* amorphous InGaZnO4 of low density (5.53 g/cm³), In atom (with a share of the trapped electrons; neighbours O at 2.11, 2.14, 2.21, 2.24 and 2.34 Å; nearest metal In at 3.03 Å; 4.46 Å from the defect) at interstitial H (charge -1; as a hydroxyl; nearest metals Ga at 2.4 Å, In at 2.8 Å, In at 2.8 Å, Ga at 2.9 Å and Zn at 2.9 Å): DFT (r2SCAN) (remark: a learned potential made the glass; it may ionize in a larger cell; metals trap two of the electrons, and in HSE06 such forms are almost never as stable as charge +1; includes a lasting rearrangement of the glass) s-electron gain inside the atomic sphere vs. the same atom with no defect 0.05
* amorphous In-Ga-Zn oxide (In:Ga:Zn = 4:2:3), Zn atom (with a share of the trapped electrons; neighbours O at 1.93, 2.00 and 2.08 Å; nearest metal In at 2.52 Å; 1.8 Å from the defect) at an O vacancy holding one H (charge -1; as H on metal; the missing O was bonded to 1 In, 1 Ga and 1 Zn; nearest metals Zn at 1.8 Å, In at 1.8 Å, In at 2.8 Å, In at 2.9 Å and Ga at 3.1 Å): DFT (r2SCAN) (remark: a learned potential made the glass; metals trap two of the electrons, and in HSE06 such forms are almost never as stable as charge +1) s-electron gain inside the atomic sphere vs. the same atom with no defect 0.05
* amorphous In-Ga-Zn oxide (In:Ga:Zn = 1:1:4), Zn atom (with a share of the trapped electrons; neighbours O at 1.87, 2.00 and 2.49 Å; nearest metal Zn at 2.48 Å; 1.58 Å from the defect) at an O vacancy holding one H (charge -1; as H on metal; the missing O was bonded to 1 In, 1 Ga and 2 Zn; nearest metals Zn at 1.6 Å, In at 1.6 Å, Zn at 2.1 Å, Zn at 2.4 Å and Ga at 2.9 Å): DFT (r2SCAN) (remark: a learned potential made the glass; it may ionize in a larger cell; metals trap two of the electrons, and in HSE06 such forms are almost never as stable as charge +1) s-electron gain inside the atomic sphere vs. the same atom with no defect 0.08
* non-crystalline Ga-Zn oxide of metal composition Ga:Zn = 1:5, Zn atom (with a share of the trapped electrons; neighbours O at 2.05, 2.07 and 2.21 Å; nearest metal Zn at 2.50 Å; 2.33 Å from the defect) at interstitial H (charge -1; as a hydroxyl; nearest metals Zn at 2.3 Å, Zn at 2.4 Å, Ga at 2.5 Å, Zn at 2.5 Å and Zn at 2.6 Å): DFT (r2SCAN) (remark: a learned potential made the glass; it may ionize in a larger cell; metals trap two of the electrons, and in HSE06 such forms are almost never as stable as charge +1; includes a lasting rearrangement of the glass) s-electron gain inside the atomic sphere vs. the same atom with no defect 0.10
* In-Ga-Zn oxide (amorphous, 3:1:2 metal atomic ratio), In atom (with a share of the trapped electrons; neighbours O at 2.24, 2.24, 2.26, 2.26 and 2.30 Å; nearest metal In at 3.07 Å; 1.87 Å from the defect) at an O vacancy (charge 0; the missing O was bonded to 3 In; nearest metals In at 1.3 Å, In at 1.9 Å, In at 2.6 Å, In at 3.6 Å and Zn at 3.8 Å): DFT (r2SCAN) (remark: a learned potential made the glass) s-electron gain inside the atomic sphere vs. the same atom with no defect 0.07
* Ga2O3 (amorphous), Ga atom (with a share of the trapped electrons; neighbours O at 1.91, 1.93 and 2.10 Å; nearest metal Ga at 2.48 Å; 3.69 Å from the defect) at interstitial H (charge -1; as a hydroxyl; nearest metals Ga at 2.4 Å, Ga at 2.7 Å, Ga at 3.6 Å, Ga at 3.7 Å and Ga at 3.7 Å): DFT (r2SCAN) (remark: a learned potential made the glass; metals trap two of the electrons, and in HSE06 such forms are almost never as stable as charge +1) s-electron gain inside the atomic sphere vs. the same atom with no defect 0.18
* In-Ga-Zn oxide (amorphous, 2:1:3 metal atomic ratio), In atom (with a share of the trapped electrons; neighbours O at 2.09, 2.14, 2.26 and 2.62 Å; nearest metal Ga at 2.63 Å; 2.09 Å from the defect) at an O vacancy holding one H (charge -1; as H on metal; the missing O was bonded to 2 In, 1 Ga and 1 Zn; nearest metals In at 2.1 Å, Zn at 2.1 Å, Ga at 2.1 Å, In at 2.2 Å and Zn at 3.3 Å): DFT (r2SCAN) (remark: a learned potential made the glass; metals trap two of the electrons, and in HSE06 such forms are almost never as stable as charge +1; includes a lasting rearrangement of the glass) s-electron gain inside the atomic sphere vs. the same atom with no defect 0.16
* In-Ga-Zn oxide (amorphous, 3:1:1 metal atomic ratio), In atom (with a share of the trapped electrons; neighbours O at 2.19, 2.19, 2.20 and 2.37 Å; nearest metal In at 2.85 Å; 2.05 Å from the defect) at an O vacancy (charge 0; the missing O was bonded to 4 In; nearest metals In at 1.9 Å, In at 2.0 Å, In at 2.6 Å, In at 2.6 Å and In at 3.6 Å): DFT (r2SCAN) (remark: a learned potential made the glass) s-electron gain inside the atomic sphere vs. the same atom with no defect 0.11
* In-Ga-Zn oxide (amorphous, 1:3:2 metal atomic ratio), Zn atom (with a share of the trapped electrons; neighbours O at 1.97 and 2.02 Å; nearest metal In at 2.72 Å; 1.66 Å from the defect) at an O vacancy (charge 0; the missing O was bonded to 1 In, 1 Ga and 1 Zn; nearest metals Zn at 1.7 Å, In at 2.0 Å, Ga at 2.6 Å, Zn at 3.2 Å and Ga at 3.6 Å): DFT (r2SCAN) (remark: a learned potential made the glass) s-electron gain inside the atomic sphere vs. the same atom with no defect 0.09
* In-Ga-Zn oxide (amorphous, 2:2:1 metal atomic ratio), In atom (with a share of the trapped electrons; neighbours O at 2.12, 2.16, 2.23, 2.29 and 2.41 Å; nearest metal In at 2.87 Å; 3.69 Å from the defect) at interstitial H (charge -1; as a hydroxyl; nearest metals Ga at 2.6 Å, In at 2.6 Å, Ga at 2.6 Å, In at 2.7 Å and Ga at 3.1 Å): DFT (r2SCAN) (remark: a learned potential made the glass; it may ionize in a larger cell; metals trap two of the electrons, and in HSE06 such forms are almost never as stable as charge +1) s-electron gain inside the atomic sphere vs. the same atom with no defect 0.07
* non-crystalline In-Zn oxide of metal composition In:Zn = 1:2, Zn atom (with a share of the trapped electrons; neighbours O at 1.95, 2.03 and 2.06 Å; nearest metal In at 2.62 Å; 2.6 Å from the defect) at interstitial H (charge -1; as a hydroxyl; nearest metals Zn at 2.5 Å, Zn at 2.5 Å, Zn at 2.6 Å, Zn at 2.6 Å and In at 2.7 Å): DFT (r2SCAN) (remark: a learned potential made the glass; it may ionize in a larger cell; metals trap two of the electrons, and in HSE06 such forms are almost never as stable as charge +1) s-electron gain inside the atomic sphere vs. the same atom with no defect 0.08
* amorphous In-Ga-Zn oxide (In:Ga:Zn = 1:1:2), In atom (with a share of the trapped electrons; neighbours O at 2.09, 2.12 and 2.28 Å; nearest metal Zn at 2.53 Å; 2.9 Å from the defect) at interstitial H (charge -1; as a hydroxyl; nearest metals Zn at 2.6 Å, Zn at 2.6 Å, Ga at 2.6 Å, Ga at 2.6 Å and In at 2.9 Å): DFT (r2SCAN) (remark: a learned potential made the glass; metals trap two of the electrons, and in HSE06 such forms are almost never as stable as charge +1; includes a lasting rearrangement of the glass) s-electron gain inside the atomic sphere vs. the same atom with no defect 0.20
* In-Ga-Zn oxide (amorphous, 2:1:2 metal atomic ratio), Ga atom (with a share of the trapped electrons; neighbours O at 1.88, 1.90 and 1.92 Å; nearest metal In at 2.59 Å; 2.57 Å from the defect) at an O vacancy holding one H (charge -1; as H on metal; the missing O was bonded to 2 Ga and 1 Zn; nearest metals Zn at 1.7 Å, Ga at 1.8 Å, Ga at 2.6 Å, Zn at 2.9 Å and In at 3.2 Å): DFT (r2SCAN) (remark: a learned potential made the glass; it may ionize in a larger cell; metals trap two of the electrons, and in HSE06 such forms are almost never as stable as charge +1; includes a lasting rearrangement of the glass) s-electron gain inside the atomic sphere vs. the same atom with no defect 0.10
* non-crystalline In-Ga oxide of metal composition In:Ga = 1:1, In atom (with a share of the trapped electrons; neighbours O at 2.08, 2.14, 2.19 and 2.21 Å; nearest metal In at 2.93 Å; 2.53 Å from the defect) at interstitial H (charge -1; as a hydroxyl; nearest metals Ga at 2.3 Å, In at 2.5 Å, In at 2.7 Å, In at 2.7 Å and In at 2.9 Å): DFT (r2SCAN) (remark: a learned potential made the glass; metals trap two of the electrons, and in HSE06 such forms are almost never as stable as charge +1) s-electron gain inside the atomic sphere vs. the same atom with no defect 0.05
* In-Ga-Zn oxide (amorphous, 3:2:1 metal atomic ratio), In atom (with a share of the trapped electrons; neighbours O at 2.04, 2.18, 2.19 and 2.50 Å; nearest metal Ga at 2.94 Å; 4.62 Å from the defect) at an O vacancy holding one H (charge -1; as H on metal; the missing O was bonded to 2 In and 2 Ga; nearest metals In at 2.0 Å, In at 2.3 Å, Ga at 2.3 Å, Ga at 2.3 Å and In at 2.9 Å): DFT (r2SCAN) (remark: a learned potential made the glass; it may ionize in a larger cell; metals trap two of the electrons, and in HSE06 such forms are almost never as stable as charge +1) s-electron gain inside the atomic sphere vs. the same atom with no defect 0.12
* In-Ga-Zn oxide (amorphous, 1:4:1 metal atomic ratio), In atom (with a share of the trapped electrons; neighbours O at 2.08, 2.16, 2.35 and 2.42 Å; nearest metal Ga at 2.67 Å; 1.68 Å from the defect) at an O vacancy (charge 0; the missing O was bonded to 1 In and 1 Ga; nearest metals Ga at 1.6 Å, In at 1.7 Å, Ga at 2.8 Å, Zn at 3.0 Å and Ga at 3.7 Å): DFT (r2SCAN) (remark: a learned potential made the glass) s-electron gain inside the atomic sphere vs. the same atom with no defect 0.10
* non-crystalline In-Ga oxide of metal composition In:Ga = 1:5, In atom (with a share of the trapped electrons; neighbours O at 2.09, 2.12 and 2.19 Å; nearest metal Ga at 2.48 Å; 2.64 Å from the defect) at interstitial H (charge -1; as a hydroxyl; nearest metals Ga at 2.3 Å, Ga at 2.4 Å, In at 2.6 Å, Ga at 2.8 Å and Ga at 3.0 Å): DFT (r2SCAN) (remark: a learned potential made the glass; metals trap two of the electrons, and in HSE06 such forms are almost never as stable as charge +1) s-electron gain inside the atomic sphere vs. the same atom with no defect 0.19
* In2O3 (amorphous), In atom (with a share of the trapped electrons; neighbours O at 2.12, 2.12, 2.14 and 2.20 Å; nearest metal In at 3.04 Å; 2.75 Å from the defect) at interstitial H (charge -1; as a hydroxyl; nearest metals In at 2.6 Å, In at 2.7 Å, In at 2.8 Å, In at 2.9 Å and In at 2.9 Å): DFT (r2SCAN) (remark: a learned potential made the glass; it may ionize in a larger cell; metals trap two of the electrons, and in HSE06 such forms are almost never as stable as charge +1; includes a lasting rearrangement of the glass) s-electron gain inside the atomic sphere vs. the same atom with no defect 0.09
* amorphous Ga-Zn oxide (Ga:Zn = 2:1), Ga atom (with a share of the trapped electrons; neighbours O at 1.88, 1.90 and 1.99 Å; nearest metal Ga at 2.40 Å; 3.27 Å from the defect) at an O vacancy holding one H (charge -1; as H on metal; the missing O was bonded to 3 Ga; nearest metals Ga at 1.9 Å, Ga at 1.9 Å, Ga at 2.3 Å, Zn at 3.2 Å and Ga at 3.3 Å): DFT (r2SCAN) (remark: a learned potential made the glass; metals trap two of the electrons, and in HSE06 such forms are almost never as stable as charge +1) s-electron gain inside the atomic sphere vs. the same atom with no defect 0.12
* In-Ga-Zn oxide (amorphous, 1:2:1 metal atomic ratio), In atom (with a share of the trapped electrons; neighbours O at 2.12, 2.14, 2.22, 2.31 and 2.52 Å; nearest metal Ga at 2.60 Å; 4.31 Å from the defect) at interstitial H (charge -1; as a hydroxyl; nearest metals Ga at 2.4 Å, In at 2.5 Å, Ga at 2.8 Å, Ga at 2.9 Å and In at 3.0 Å): DFT (r2SCAN) (remark: a learned potential made the glass; it may ionize in a larger cell; metals trap two of the electrons, and in HSE06 such forms are almost never as stable as charge +1; includes a lasting rearrangement of the glass) s-electron gain inside the atomic sphere vs. the same atom with no defect 0.08
* non-crystalline Ga-Zn oxide of metal composition Ga:Zn = 1:2, Ga atom (with a share of the trapped electrons; neighbours O at 1.89, 1.91 and 1.96 Å; nearest metal Zn at 2.38 Å; 5.68 Å from the defect) at interstitial H (charge -1; as a hydroxyl; nearest metals Zn at 2.4 Å, Ga at 2.5 Å, Zn at 2.5 Å, Zn at 2.5 Å and Ga at 3.0 Å): DFT (r2SCAN) (remark: a learned potential made the glass; metals trap two of the electrons, and in HSE06 such forms are almost never as stable as charge +1) s-electron gain inside the atomic sphere vs. the same atom with no defect 0.10
* In-Ga-Zn oxide (amorphous, 10:1:1 metal atomic ratio), In atom (with a share of the trapped electrons; neighbours O at 2.12, 2.18, 2.31 and 2.33 Å; nearest metal In at 3.03 Å; 3.92 Å from the defect) at interstitial H (charge -1; as a hydroxyl; nearest metals In at 2.6 Å, In at 2.6 Å, In at 2.8 Å, In at 2.9 Å and In at 3.0 Å): DFT (r2SCAN) (remark: a learned potential made the glass; it may ionize in a larger cell; metals trap two of the electrons, and in HSE06 such forms are almost never as stable as charge +1; includes a lasting rearrangement of the glass) s-electron gain inside the atomic sphere vs. the same atom with no defect 0.14
* In-Ga-Zn oxide (amorphous, 2:1:1 metal atomic ratio), In atom (with a share of the trapped electrons; neighbours O at 2.12, 2.25, 2.26 and 2.30 Å; nearest metal Zn at 2.90 Å; 2.6 Å from the defect) at interstitial H (charge -1; as a hydroxyl; nearest metals In at 2.6 Å, Zn at 2.6 Å, In at 2.6 Å, In at 2.6 Å and Zn at 2.7 Å): DFT (r2SCAN) (remark: a learned potential made the glass; it may ionize in a larger cell; metals trap two of the electrons, and in HSE06 such forms are almost never as stable as charge +1) s-electron gain inside the atomic sphere vs. the same atom with no defect 0.18